1. MnTa3S6 (space group P6322): r2SCAN B_0 80 GPa
2. CsCl-type GaIr, v(Ir)× defect, under iridium-rich conditions: r2SCAN defect formation energy -0.33 eV
3. Mn8Fe6Si4Bi5 (space group Cmmm): r2SCAN area-weighted mean surface energy from the Wulff construction 0.61 J m⁻², percentage area of the main crystallographic form in the equilibrium habit 39 %, flatness of the Wulff construction 1.11, crystal elongation from the Wulff construction 1.57, sphericity of the Wulff shape 0.85, 5 nm particle formation energy 0.119 eV per atom
4. CaO₆Ti₈ (space group P2/m, #10), Heᵢ defect: r2SCAN binding energy of a single interstitial He atom -0.38 eV, relaxation volume of one He interstitial 1.8 Å³, ΔM_tot of the cell on adding one He atom 0.00 μB
5. GaGeMgN₃ (space group P3m1, #156): r2SCAN computed band gap 1.91 eV
6. Al₄As₅InTeZn (space group Pc, #7): HSE06 computed min. direct gap 2.10 eV
7. nickelous nitrate (Ni(NO₃)₂) (space group R-3, #148): r2SCAN+U+rVV10 maximum on-site magnetic moment 1.68 μB, magnetisation μ_0M 0.00 T, energy gain of the FM state over the most stable alternative spin configuration -27 meV per magnetic atom
8. C₂₈O₆Sr₉ (space group P312, #149): r2SCAN+rVV10 B_0 124 GPa
9. Ca₂CdMg₃P₄ (space group P-3m1, #164), v(Cd)× defect: r2SCAN total magnetic moment difference (cell with one vacancy minus perfect cell) 0.00 μB
10. Co₃Sn₂Zn (space group P6/mmm, #191): r2SCAN maximum on-site magnetic moment 1.61 μB, magnetisation μ_0M 0.51 T, magnitude of the spin polarisation of the Fermi-level density of states 63 %, energy gain of the FM state over the most stable alternative spin configuration 5 meV per magnetic atom
11. BiRb₃Se₃ (space group R3m, #160): r2SCAN+rVV10 formation energy per atom -1.05 eV per atom
12. O₄Rh₂Tl (space group Pnma, #62): r2SCAN ρ 9.54 g cm⁻³, ΔE vs. competing phases 80 meV atom⁻¹, atomization energy per atom 4.29 eV per atom, D(E_F) 0.29 per eV per atom
13. lanthanum sulfoiodide (LaSI) (space group Pbca, #61): r2SCAN ρ 5.08 g cm⁻³, ΔE vs. competing phases 20 meV atom⁻¹, atomization energy per atom 4.92 eV per atom; vs experimental value: density 5.18 g/cm³ (orthorhombic, X-ray density)
14. CdMgS₂ (space group R-3m, #166): HSE06 computed band gap 2.43 eV
15. Ba₂CaCu₂Si₂ (space group Immm, #71), (0 0 1) facet: r2SCAN+rVV10 specific surface energy 0.34 J m⁻²
16. Pd₃Se₄Sr (space group Pm-3n, #223): HSE06 computed band gap 0.00 eV
17. AcGaN₂ (space group P4/nmm, #129): HSE06 computed band gap 0.54 eV
18. Co₂FeRh₉ (space group P-3m1, #164): r2SCAN B_0 250 GPa
19. AgAu₃Pd₂ (space group Amm2, #38): r2SCAN B_0 154 GPa
20. antimony monoiodide (SbI) (space group C2/m, #12), (1 0 1) facet: r2SCAN+rVV10 specific surface energy 0.15 J m⁻²
21. FeSi-type ruthenium monosilicide (space group P2₁3, #198), (2 2 1) facet: r2SCAN (remark: may be polar) specific surface energy 2.49 J m⁻²
22. BaNiC2 (space group I-4m2): PBEsol magnetization M 0.00 Bohr magnetons per atom
23. Co₂NiTi (space group P4/mmm, #123): r2SCAN volume per atom 11.6 Å³/atom
24. AgCdAsS3 (space group P4322), (100) surface: r2SCAN specific surface energy 0.28 J m⁻²
25. BaSc₂Te₄ (space group Pnma, #62): r2SCAN+rVV10 computed min. direct gap 0.66 eV
26. Cs3Ga2AlTe6 (space group I4/mcm): r2SCAN+rVV10 ρ 5.05 g cm⁻³, ΔE vs. competing phases 30 meV atom⁻¹, atomization energy per atom 3.16 eV per atom
27. N₄ZnZr₆ (space group Cmcm, #63): r2SCAN shear modulus G 110 GPa, Young's modulus 277 GPa
28. Fe₁₂KSn₆ (space group P-31m, #162): r2SCAN magnetization M 1.64 Bohr magnetons per atom
29. pyrochlore bismuth pyrotitanate: r2SCAN volume per atom 12.5 Å³/atom
30. barium vanadate chloride apatite: r2SCAN+U computed min. direct gap 4.44 eV, computed band gap with SOC 4.42 eV
31. Al₃HgZn₂ (space group P6₃/mmc, #194): r2SCAN magnetization M 0.00 Bohr magnetons per atom
32. C₃Mo₂O₂W₂ (space group R-3m, #166), (01-15) facet: r2SCAN work function Φ 5.34 eV